1. 3R-MoS2 [R3m], at 4 GPa: DFT (LDA) theoretical band gap Eg 0.43 eV
2. aluminum (Al) [Fm-3m], -3.6% uniaxial strain along [111], other dimensions held: LAK (remark: doubtful: the k-mesh, or the interpolation on it, may be too coarse) energy relative to the unstrained structure 12.57 meV per atom, uniaxial stress (+ tensile, − compressive) -7.904 GPa
3. Li2MgPbSe4 [I-4]: DFT (LDA) hole effective mass mh* harmonically averaged over directions 0.414 m_0
4. Ca2HfVN4 [P2/m], on the lattice of Ca2HfTaN4: DFT (LDA) (remark: doubtful: the cells may be in different spin or electronic states, so their differences needn't come from the stated change) theoretical band gap Eg 0.00 eV